1. SrPtZn6 [P4/mmm, No. 123]: r²SCAN absorption cross section per unit volume of a small sphere in water from 400 to 700 nm 19 μm²/μm³, absorption cross section per unit volume of a small sphere in water from 700 to 1350 nm 3.1 μm²/μm³